Simulation summary

Formula, Space group, System, Theory, Remark, IP [eV], measured
LiSi2N3(110), "Cmc21, No. 36", slab thickness = 9.1 Å, HSE06@PBE, -, 6.4, -
lithium antimonate(11-20), "R-3, No. 148", slab thickness = 7.8 Å, HSE06, -, 8.5, -
chromium(III) oxychloride, -, 2D form, r²SCAN+rVV10, -, 6.5, -
InCsI2(10-10), "P-3m1, No. 164", slab thickness = 9.0 Å, r²SCAN, -, 5.4, -
coloradoite (mercuric telluride), -, "(110) surface plane, slab thickness = 7.1 Å", GGA-PBE, -, 5.0, HgTe (F-43m): ionisation energy = 5.5 eV (photoelectric threshold)
MgGeBr6, -, "Fe substituting for Ge in a sheet, 1 in 4", GGA-PBE, -, 6.4, -
Zn2AsBr(11-20), "R3m, No. 160", slab thickness = 6.1 Å, PBE+D3, -, 5.3, -
Mg2AsCl(11-20), "R3m, No. 160", slab thickness = 10.9 Å, HSE06, -, 4.9, -
zinc-blende boron nitride(110), -, slab thickness = 6.4 Å, GGA-PBE, -, 6.5, -
zinc-blende GaN, F-43m, "(110) surface, 9.5 Å film", r²SCAN, -, 5.9, GaN (P63mc): ionisation energy = 7.5 eV (p-type; sum of electron affinity and band gap)
AlGa2Sb3(11-20), "P3m1, No. 156", slab thickness = 6.6 Å, GGA-PBEsol, -, 4.6, -
HgCdS2, -, "film with its surfaces parallel to the (11-20) planes, approx. thickness 8 Å, Te instead of the outermost S", HSE06, -, 6.0, -
SnNaP(11-20), "P63mc, No. 186", slab thickness = 5.9 Å, r²SCAN, -, 4.3, -
In3PAsSb, -, "film with its surfaces parallel to the (100) planes, ~9 Å slab cut parallel to {100} of the tetragonal parent structure, with Bi occupying the outermost As sites", SCAN, -, 4.4, -
zinc(II) selenide(110), -, slab thickness = 11.9 Å, GGA-PBE, -, 5.7, "ionisation energy = 6.82 eV ((110) face, photothreshold)"
thorium oxyselenide(100), "P4/nmm, No. 129", slab thickness = 4.0 Å, LDA, -, 6.3, -
HfSiC2(11-20), "R3m, No. 160", slab thickness = 9.8 Å, LDA, -, 4.0, -
gallium(II) selenide, "C2/m, No. 12", "2D form, 1 ML", HSE06@PBE, -, 5.7, GaSe (phase not stated): ionisation energy = 5.4 eV
Mo2SSe3, Pmn21, "sheet, 1 layer", rev-vdW-DF2, doubtful, 5.8, -
silicon disulfide, -, "film with its surfaces parallel to the (110) planes, film thickness ~10 Å", GGA-PBEsol, -, 6.7, -
AlGa2NP2(11-20), "P3m1, No. 156", slab thickness = 5.5 Å, PBE+D3(BJ), -, 5.3, -
NbS2I2, -, 2D form, LDA, -, 5.7, -
2H-SiC, P63mc, "(10-10) surface, 13.3 Å film, hydrogen-capped", GGA-PBEsol, -, 4.9, -
wurtzite magnesium telluride(10-10), "P63mc, No. 186", slab thickness = 15.8 Å, GGA-PBEsol, -, 5.9, -
HfZrSe4, I-4m2, "(100) surface, 7.9 Å film", GGA-PBE, doubtful: the cell's symmetry or starting geometry may have kept it from a lower structure, 5.4, -
BiSbS3, "R3m, No. 160", "2D form, 2 layers thick", PBE+D3(BJ), doubtful, 5.8, -
zirconium oxide(100), "P42/nmc, No. 137", slab thickness = 5.4 Å, TPSS, -, 4.7, -
half-Heusler SnAuSc(110), "F-43m, No. 216", slab thickness = 4.6 Å, LDA, -, 4.2, -
chalcopyrite zinc tin arsenide(110), -, slab thickness = 8.3 Å, GGA-PBEsol, -, 4.9, -
ilmenite-type magnesium metagermanate(0001), -, slab thickness = 4.6 Å, GGA-PBE, -, 5.0, -
As4S3Se3, -, 2D form, RPBE+D3, doubtful, 5.2, -
InBi2SbTe6, "Pm, No. 6", "2D form, 1 ML", HSE06, doubtful, 5.6, -